Formula  Symmetry  System  Theory  Remark  Result
Ba-doped SrTiO<sub>3</sub> perovskite (4 Ba replacing Sr per 8 f.u.)  -  one quasi-random cell, (110) film at +2% biaxial strain, space group Cc, pseudocubic axes a ≤ b  PBEsol on r2SCAN+rVV10 geometries  not checked against measurements; for one orientation of the dopants  mean Born effective charge of Ti along a 6.41 e; mean Born effective charge of Ti along b 6.41 e; mean Born effective charge of Ti along c 5.87 e; mean Born effective charge of O along a -3.02 e; mean Born effective charge of O along b -3.02 e; mean Born effective charge of O along c -2.86 e
ZnTe  F-43m  coherent twin boundary on (111), a rotation twin, under 3% compressive strain along the plane's normal, counting the work against that constant stress  PBEsol on r2SCAN geometries  not checked against measurements  fault energy 15.5 mJ/m²
In-Ga-Zn oxide (amorphous, 3:1:2 metal atomic ratio)  -  In atom (bonded to 5 O; 3.52 Å from the defect) at an O vacancy holding one H (charge -1; as H on metal; the missing O was bonded to 3 In; nearest metals In at 1.5 Å, In at 2.2 Å, Ga at 2.5 Å, In at 2.7 Å and In at 3.5 Å)  r2SCAN meta-GGA  not checked against measurements; a learned potential made the glass; it may ionize in a larger cell; metals trap two of the electrons, and in HSE06 such forms are almost never as stable as charge +1; includes a lasting rearrangement of the glass; without the cell's charged background, about 0.2 eV higher per unit of positive charge; with the core hole its sign may differ  initial-state In 1s binding-energy shift (relative to its element's mean in the defect-free film) -0.06 eV; initial-state In 1s binding-energy shift (relative to the same atom without the defect) -0.09 eV
gas-phase protolysis Ru(EtCp)2 + HCOOH → Ru(EtCp)(HCOO) + EtCpH  -  EtCpH: 1-ethylcyclopentadiene  transition-state theory with Eckart tunneling on r2SCAN-D4//ωB97X-D3(BJ)  the same calculation in ωB97M-V missed its lab check on rates  log10 of the rate constant in cm³ molecule⁻¹ s⁻¹ (100 °C, high-pressure limit) -36.2; log10 of the rate constant in cm³ molecule⁻¹ s⁻¹ (200 °C, high-pressure limit) -31.6; log10 of the rate constant in cm³ molecule⁻¹ s⁻¹ (300 °C, high-pressure limit) -28.6; log10 of the rate constant in cm³ molecule⁻¹ s⁻¹ (400 °C, high-pressure limit) -26.5
a-Si<sub>3</sub>N<sub>4</sub> with 4.3 NH<sub>2</sub>/nm² and 4.3 NH/nm²  -  reaction Ru(tmm)(CO)3 → Ru(tmm)(CO)2* + CO (Ru(tmm)(CO)3 = tricarbonyl(trimethylenemethane)ruthenium) at a full inhibitor layer of benzenethiol (bound by PhSH + NH2* → C6H5S* + NH3; 3.4 per nm²), less one molecule per cell,, 1.16 nm² cell, gas at 10 Pa  transition-state theory on rev-vdW-DF2//r2SCAN+rVV10  not checked against measurements; an unconfirmed saddle; its edge-sharing tetrahedra may be unusually reactive; one patch of a glass that a learned potential made; the slab has a lower form; with estimated vibrations  log10 of the rate constant of the reaction from the adsorbed state in s⁻¹ (250 °C) -7.1
OH-terminated amorphous InGaZnO<sub>4</sub> (6.9 OH nm⁻²)  -  surface O atom (bonded to 2 H and In; donating an H bond to O; 0.2 Å above the adsorbate-free surface's top heavy atom) beside intact adsorbed SiHCl3, coverage 0.86 per nm²  r2SCAN ΔSCF on r2SCAN+rVV10 geometries  its lab check passed, but had no case like this; one small patch, and a learned potential made the glass; the surface is metastable, as it has a lower form; at best metastable, as a reacted form is lower; a bond of the surface opens  core-level O 1s binding energy (from the vacuum level of the adsorbate-free surface, calibrated to one measured line) 538.60 eV; core-level O 1s binding-energy shift (relative to the substrate's own line) 4.06 eV; initial-state part of the O 1s shift (relative to the substrate's own line) 2.10 eV; final-state (screening) part of the O 1s shift (relative to the substrate's own line) 1.96 eV
gas-phase DI channel e⁻ + RuOF4 → 2e⁻ + RuF4⁺ + O  -  -  PBE0-D3(BJ)//ωB97X-D3(BJ)  not checked against measurements; a ground state's spin is unsure  thermochemical threshold energy at 0 K 14.80 eV
amorphous Si2N2O with 1.7 NH2, 3.4 OH and 3.4 NH per nm²  -  reaction NH2* + BuSH → SBu* + NH3 (BuSH = butanethiol), 1.18 nm² cell  rev-vdW-DF2//r2SCAN+rVV10  not checked against measurements; its edge-sharing tetrahedra may be unusually reactive; one patch of a glass that a learned potential made; the slab has a lower form  reaction energy (from the separated reactants to the separated products) -0.20 eV